First-principles data

compound  space group  method  result
MgHgSe2  R3m, rhombohedral  GW (G₀W₀@r2SCAN)  computed smallest direct band-gap energy E_g,dir 1.31 eV; Z factor at the valence band edge 0.74; QP weight at the CBM 0.78; computed SOC-corrected band gap 1.22 eV; computed SOC-corrected minimum direct gap 1.22 eV
Sn(SeO3)2  Pa-3  HSE  computed smallest direct band-gap energy E_g,dir 4.79 eV; computed SOC-corrected band gap 4.69 eV; computed SOC-corrected minimum direct gap 4.78 eV